Formula & System & Theory & Remark & Dissociation energy into 2 separate interstitial F atoms 5.0 Å into amorphous InGaZnO4 (positive if bound), Fermi level at the valence band maximum of amorphous InGaZnO4 [eV] & Binding energy (positive if bound) relative to 2 separate atoms of interstitial F 5.0 Å into the amorphous InGaZnO4, Fermi level at mid-gap of amorphous InGaZnO4 [eV] \\
\hline
an O vacancy with added 2 F near the interface of amorphous HfO2 on amorphous InGaZnO4 & 6.3 Å into the amorphous InGaZnO4 from interface 1 & HSE06 & one site in one model; a nearby site is lower; a lower state of another sort isn't counted; a lower structure may be missing; not checked against measurements & 2.43 & 2.43 \\